DFT results

With PET-OMat-S (machine-learned potential), we obtain for β-Si3N4 (space group P63/m) (started as P63) an E − E(P63/m) of 0.00 meV atom⁻¹.